{"formula": "RbSrCl3", "sg": "Pnma, orthorhombic", "xc": "r2SCAN+rVV10", "shear modulus [GPa]": 8.6, "Young's modulus [GPa]": 22.9, "Poisson ratio": 0.33, "density [g/cm³]": 2.85, "hydrostatic bulk modulus [GPa]": 21.9, "universal anisotropy index": 0.92}
{"formula": "SrSn5Se6", "sg": "C2/m", "xc": "r2SCAN+rVV10", "shear modulus [GPa]": 22.6, "Young's modulus [GPa]": 59.2, "Poisson ratio": 0.31, "density [g/cm³]": 5.78, "hydrostatic bulk modulus [GPa]": 50.9, "universal anisotropy index": 6.7}
{"formula": "MgNiMn3O8", "sg": "R-3m, rhombohedral", "xc": "r2SCAN+U", "shear modulus [GPa]": 74.3, "Young's modulus [GPa]": 184, "Poisson ratio": 0.24, "density [g/cm³]": 4.47, "hydrostatic bulk modulus [GPa]": 110, "universal anisotropy index": 1.3}
{"formula": "YAg2Zn9", "sg": "R-3m", "xc": "DFT (r2SCAN)", "shear modulus [GPa]": 42.1, "Young's modulus [GPa]": 110, "Poisson ratio": 0.30, "density [g/cm³]": 7.84, "hydrostatic bulk modulus [GPa]": 91.8, "universal anisotropy index": 0.39}
{"formula": "SrAg2Al5", "sg": "Immm, orthorhombic", "xc": "DFT (r2SCAN)", "shear modulus [GPa]": 45.8, "Young's modulus [GPa]": 114, "Poisson ratio": 0.25, "density [g/cm³]": 4.59, "hydrostatic bulk modulus [GPa]": 76.0, "universal anisotropy index": 0.06}
{"formula": "Ge4SiS6", "sg": "Cc, monoclinic", "xc": "r2SCAN+rVV10", "shear modulus [GPa]": 7.7, "Young's modulus [GPa]": 20.4, "Poisson ratio": 0.32, "density [g/cm³]": 3.26, "hydrostatic bulk modulus [GPa]": 17.0, "universal anisotropy index": 3.0}
{"formula": "Cu3(OH)2F4", "sg": "P2_1/c, monoclinic", "xc": "DFT (r2SCAN)", "shear modulus [GPa]": 31.4, "Young's modulus [GPa]": 81.2, "Poisson ratio": 0.29, "density [g/cm³]": 4.49, "hydrostatic bulk modulus [GPa]": 61.6, "universal anisotropy index": 0.53}
{"formula": "Ni3Cu3Zn2B", "sg": "P-62m, hexagonal", "xc": "DFT (r2SCAN)", "shear modulus [GPa]": 57.7, "Young's modulus [GPa]": 155, "Poisson ratio": 0.34, "density [g/cm³]": 8.65, "hydrostatic bulk modulus [GPa]": 166, "universal anisotropy index": 0.58}